Computed values

A neutral Rh vacancy (next to 12 Rh) in MoRh7 (space group Fm-3m) (32-atom cell, Rh-rich) was studied in r2SCAN+D3(BJ)-ATM, where its formation energy E_f equals 2.04 eV.
A neutral Pd-site vacancy (VPd) in PtPdAuBi (space group F-43m, cubic) (relative to the pure elements, supercell of 32 atoms) was studied in r²SCAN (remark: doubtful: it includes the strain energy of another functional's geometry), where its formation energy E_f equals 0.01 eV.
A neutral Ag-site vacancy (VAg) in AgBiSBr2 (space group Cmcm, orthorhombic) (relative to the pure elements, supercell of 30 atoms) was studied in PET-OMat-S+D3(BJ) (machine-learned potential), where its formation energy E_f equals 0.52 eV.
A neutral Y-site vacancy (VY) in Y2Ir3PtSi4 (space group P-4m2, tetragonal) (relative to the pure elements, supercell of 30 atoms) was studied in r²SCAN, where its formation energy E_f equals 4.59 eV.
A neutral Ag vacancy (site 2 of 5) in Ag12InAl3 (space group P4/mmm) (32-atom cell, from the pure elements) was studied in AM05 (remark: doubtful: it includes the strain energy of another functional's geometry), where its formation energy E_f equals 1.13 eV.
A neutral N vacancy (next to 4 Sc and 2 Ti) in Sc3TiN4 (space group Cmmm) (32-atom cell, from the pure elements) was studied in PET-OMat-S (machine-learned potential), where its formation energy E_f equals 3.66 eV.
Within HSE, a neutral F-site vacancy (VF) (site 3 of 4) in KSb4F13 (space group I-4, tetragonal) (relative to the pure elements, supercell of 36 atoms) is found to have a formation energy E_f of 4.58 eV.
Within r²SCAN, a neutral O interstitial (O_{i}) in Y6PtIn2 (space group P-62m, hexagonal) (relative to the pure elements, supercell of 27 atoms) is found to have a formation energy E_f of -6.09 eV.
Within GGA-PBEsol, a neutral Se-site vacancy (VSe) (site 2 of 2) in Cd6SSe5 (space group P31m, trigonal) (relative to the pure elements, supercell of 36 atoms) is found to have a formation energy E_f of 2.76 eV.
A neutral O-site vacancy (VO) (site 2 of 3) in SrPbSn2O6 (space group Imm2, orthorhombic) (relative to the pure elements, supercell of 30 atoms) was studied in HSE, where its formation energy E_f equals 4.22 eV.
A neutral Si vacancy (site 2 of 3) in GeSi5 (space group P2/c) (48-atom cell, Ge-rich) was studied in GGA-PBEsol, where its formation energy E_f equals 3.27 eV.
A neutral Ru vacancy (next to 2 Co and 10 Ru) in Ru5Co (space group R32) (24-atom cell, Ru-rich) was studied in r²SCAN (remark: doubtful: it includes the strain energy of another functional's geometry), where its formation energy E_f equals 1.85 eV.
Within r²SCAN, neutral antisite Si on the Co sublattice (SiCo) in Hf3Co4Si4 (space group Immm, orthorhombic) (relative to the pure elements, supercell of 33 atoms) (remark: doubtful: it includes the strain energy of another functional's geometry) is found to have a formation energy E_f of 0.56 eV.
A neutral Zr-on-Cu antisite (site 1 of 3) in YZr2Cu9 (space group R-3m) (36-atom cell, from the pure elements) was studied in r²SCAN, where its formation energy E_f equals 1.02 eV.
Within GGA-PBEsol, neutral antisite Ta on the Mg sublattice (TaMg) in Mg2Ta2Ir3 (space group R-3m, rhombohedral) (relative to the pure elements, supercell of 28 atoms) is found to have a formation energy E_f of 0.71 eV.
A neutral S-site vacancy (VS) (site 6 of 9) in TaW4S9Te (space group R3m, rhombohedral) (relative to the pure elements, supercell of 45 atoms) was studied in r²SCAN (remark: doubtful: it includes the strain energy of another functional's geometry), where its formation energy E_f equals 2.86 eV.